Calculated properties

trigonal RhPtNiAl3 in P3m1, -1.5% biaxial strain parallel to (0001) by MACE-MPA-0 (machine-learned potential) => volume per atom 13 Å^3/atom
B19 WIr in Pmma, +0.8% biaxial strain in the (001) plane by HSE06 => density of states within about 0.2 eV of the Fermi energy 0.487 states/eV per atom, mean Fermi velocity ⟨vF⟩ 6.409 10⁵ m/s, elastic strain energy 4.784 meV per atom, average in-plane normal stress (+ tensile, − compressive) 6.441 GPa
rhombohedral Bi3InS6 in R3m by PET-MAD-S 1.6+D3(BJ) (machine-learned potential) => G_VRH 14.28 GPa, modulus of elasticity (Hill average) 38.16 GPa, C11 72.74 GPa, C12 49.52 GPa, C13 21.47 GPa, C33 44.53 GPa
rhombohedral CsBa2O6At in R-3, keeping the RbBa2O6At lattice by LAK => computed VBM–CBM gap 2.1 eV
Ba3Hf2TiP6 in C2/m by r2SCAN => mass density 5.777 g/cm³, mean nearest-neighbour distance 2.760 Å, lattice parameter a 6.814 Å, lattice constant b 11.79 Å, lattice parameter c 7.524 Å, β (conventional cell) 107.6 deg
monoclinic TiRhAu in C2/c by HISS => frequency of the lowest Γ-point optical mode (negative values denote imaginary frequencies) 63.30 cm-1
monoclinic Pb4SSe2Te in P2/m, -0.8% biaxial strain parallel to (001) by GFN1-xTB (tight binding) => volume per atom 26 Å^3/atom
tetragonal V4MoAl in P4/mmm by HSE06 (remark: without LO-TO splitting) => highest-frequency Γ mode without LO–TO splitting 348 cm-1
Rb2MnI4 in I4/mmm, -2.25% biaxial strain in the (001) plane, other dimensions held by optB86b-vdW+U => total magnetic moment per atom 0.0 Bohr magnetons per atom
AgAlCl3Br in P1, on the lattice of AgGaCl3Br by PBEsol => computed VBM–CBM gap 3.4 eV
hexagonal YCo3B2 in P6/mmm, P = 5 GPa by r2SCAN => lattice parameter a 4.966 Å, lattice parameter c 2.932 Å, mass density 7.619 g/cm³, mean nearest-neighbour distance 2.187 Å, minimum distance from Co to its nearest neighbors 2.050 Å, distance from Co to its farthest first-shell neighbor 2.050 Å; vs expt.: YCo3B2 (P6/mmm) at ambient pressure: a = 5.042 Å (298 K)
delafossite YCuO2 in R-3m by LDA => mean clamped-ion dielectric constant 4.927, directionally averaged long-wavelength refractive index 2.220, extraordinary minus ordinary refractive index -0.111
monoclinic V2MoTe6 in C2/m, uniaxial ε_[010] = -2.25%, ε⊥ = 0 by HISS => density of states within about 0.2 eV of the Fermi energy 0.207 states/eV per atom
trigonal CdZn3SSe3 in P3m1 by DD-RSH-CAM => computed minimum direct energy gap 2.367 eV
tetragonal Ba4Ge3O10 in I4/mmm, -0.75% uniaxial deformation along [110] by LC-ωPBE => volume per atom 13 Å^3/atom
orthorhombic germanium(IV) sulfide in Fdd2, uniaxial ε_[010] = +1.6%, ε⊥ = 0 by r2SCAN-L => computed VBM–CBM gap 2.6 eV; vs expt.: unstrained GeS2 (amorphous, glass): optical gap = 3.2 eV (approximate)
orthorhombic Cu3Co in Pmmm by r2SCAN-L => E_form 0.1 eV per atom
Zr3Ir2AgAl3 in P-62m by r2SCAN => E_form -0.8 eV per atom
tetragonal AgAuIn4 in P4/mmm by PBEsol (remark: without LO-TO splitting) => highest-frequency Γ mode without LO–TO splitting 151 cm-1
tetragonal La2Co2O3S2 in I4/mmm by PBEsol (remark: not the ground state) => C13 49.59 GPa, C33 96.56 GPa, C44 26.69 GPa, maximum local spin moment 2.086 Bohr magnetons, VRH Poisson's ratio 0.296, longitudinal sound speed in the polycrystalline material 4.724 km/s
rhombohedral BiSbIn2O6 in R3 by HSE06 => mixing energy relative to BiInO3 and SbInO3 in the R3c structure 12.25 meV per atom
orthorhombic aluminium oxide in Cmc21, +3% biaxial strain parallel to (001) by r2SCAN => distance from O to its farthest first-shell neighbor 1.828 Å, strain perpendicular to the (001) plane -1.894 %
monoclinic MnCoNi10 in C2/m by r2SCAN => mass density 9.017 g/cm³, mean nearest-neighbour distance 2.453 Å, lattice parameter a 7.018 Å, lattice constant b 7.020 Å, lattice parameter c 5.525 Å, β (conventional cell) 108.5 deg
tetragonal Mg2TiGa in P4/mmm by HSE06 => volume per atom 18 Å^3/atom